PBEsol on HSE06 geometries gives a pair made of fluorine in an interstitial position and fluorine in an interstitial position in bixbyite indium oxide (charge -1, spin 1/2, about C1 symmetry, nucleus: In with 6 O at 2.07 to 2.21 Å, 2.13 Å from the atom with the most spin) a C_Q(¹¹⁵In) of 169 MHz and a N↑ − N↓ in the atom's Voronoi cell of -0.005 electrons. DD-PBE0 on HSE06 geometries predicts that a pair made of nitrogen on the oxygen site and silicon on the gallium site in InGaZnO₄ (IGZO) (space group #10) (Ga and Zn ordered in rows, charge +1, spin 1/2, on the O site with 2 Ga and 2 Zn at a mean 2.03 Å, about C1 symmetry, nucleus: In with 6 O at 2.13 to 2.28 Å, 3.26 Å from the atom with the most spin) (remark: the sign means little, as η is near 1) has a C_Q(¹¹⁵In) of 169 MHz.